crystal  system  method  result
third transition state in the aqueous cleavage of the Ti-O bond of Ti(OH)3-OSi(OH)3 (a cluster model of a silicate of Ti) by H2O2 (keeping its O-O bond)  3 further explicit waters, etchant at 1 mol/L, a path on which the metal first binds the new group; at this point: H transfer  ωB97M-V/SMD//B3LYP-D4  Ti-O Wiberg bond order (bond to the leaving group) 0.72; intrinsic atomic orbital charge on the central Ti 1.47 e; intrinsic atomic orbital charge on the leaving O -0.95 e
first transition state (TS1) along the pathway by which H3PO4 breaks the Ti–O bond of Ti(OH)3-OTi(OH)3 (a cluster representing TiO2) in water  no further explicit waters, etchant at 1 mol/L, a path on which the metal first binds the new group; at this point: Ti-O forms  ωB97M-V/SMD//B3LYP-D4  Ti-O Wiberg bond order (bond to the leaving group) 0.92; intrinsic atomic orbital charge on the central Ti 1.52 e; intrinsic atomic orbital charge on the leaving O -0.75 e; Ti-O Wiberg bond order (forming bond) 0.08